Computed values

Task: estimate the r2SCAN result for MgBa5 [C2/m, no. 12].
Answer: shortest Mg–X distance (X any atom) 3.696 Å